DFT results

| Crystal | Space group | Case | Functional | Remark | Result | lab value |
|---|---|---|---|---|---|---|
| gamma-InSe | R3m | at 3 GPa | vdW-DF2 | - | lowest q = 0 optical phonon frequency ν_opt (minus sign if imaginary) 40.29 1/cm | - |
| tetragonal InAlPSb | No. 115 | -3% uniaxial strain along [100] | SevenNet-l3i5 (machine-learned potential) | - | lowest q = 0 optical phonon frequency ν_opt (minus sign if imaginary) 50.58 1/cm | - |
| rhombohedral InGa6Sb7 | No. 160 | - | PET-OMAD-S (machine-learned potential) | - | lowest q = 0 optical phonon frequency ν_opt (minus sign if imaginary) 23.02 1/cm | - |
| trigonal Cu2InGaO4 | No. 164 | -1.2% biaxial strain in the (0001) plane | GGA-PBE | - | lowest q = 0 optical phonon frequency ν_opt (minus sign if imaginary) 44.46 1/cm | - |
| monoclinic LaSb3O8 | No. 8 | - | MACE-MPA-0 (machine-learned potential) | - | lowest q = 0 optical phonon frequency ν_opt (minus sign if imaginary) -66.86 1/cm | - |
| Sc2Ag5Al | R-3m | - | PET-OMat-S (machine-learned potential) | - | lowest q = 0 optical phonon frequency ν_opt (minus sign if imaginary) 58.27 1/cm | - |
| monoclinic W2Mo2S7Se | No. 8 | - | PET-OMat-S+D3(BJ) (machine-learned potential) | - | lowest q = 0 optical phonon frequency ν_opt (minus sign if imaginary) 24.57 1/cm | - |
| cubic lanthanum hexaboride (LaB6) | No. 221 | on the lattice of SrB6 | GGA-PBEsol | - | lowest q = 0 optical phonon frequency ν_opt (minus sign if imaginary) 172.3 1/cm | - |
| cubic perovskite BaMoO3 | - | at 4 GPa | r²SCAN | - | lowest q = 0 optical phonon frequency ν_opt (minus sign if imaginary) 151.3 1/cm | - |
| monoclinic PtNi3GeSi3 | No. 6 | - | PET-OMat-S (machine-learned potential) | - | lowest q = 0 optical phonon frequency ν_opt (minus sign if imaginary) 105.9 1/cm | - |
| Zn4GaAl7 | R3m | - | MACE-MPA-0 (machine-learned potential) | - | lowest q = 0 optical phonon frequency ν_opt (minus sign if imaginary) 32.42 1/cm | - |
| tetragonal NaScNb2O6 | No. 123 | - | MACE-MPA-0 (machine-learned potential) | - | lowest q = 0 optical phonon frequency ν_opt (minus sign if imaginary) -274.4 1/cm | - |
| NiCuAl2 | P4/mmm | on the lattice of RuCuAl2 | GGA-PBEsol | doubtful: differences from other cells or methods may come from unequal k-meshes, smearings or other settings | lowest q = 0 optical phonon frequency ν_opt (minus sign if imaginary) 87.22 1/cm | - |
| 1T-niobium ditelluride | No. 164 | +1.12% shear strain between [1-100] and [0001] | PBE+D3(BJ) | - | lowest q = 0 optical phonon frequency ν_opt (minus sign if imaginary) 111.5 1/cm | - |
| aluminum nitride (AlN) | - | -1.6% uniaxial strain along [11-20] | GGA-PBEsol | - | lowest q = 0 optical phonon frequency ν_opt (minus sign if imaginary) 230.2 1/cm; average high-frequency dielectric constant 4.553 | unstrained AlN (P63mc): electronic permittivity 4.6 |
| GaAlNP | R3m | at 2.5 GPa | GGA-PBE | - | lowest q = 0 optical phonon frequency ν_opt (minus sign if imaginary) 116.5 1/cm | - |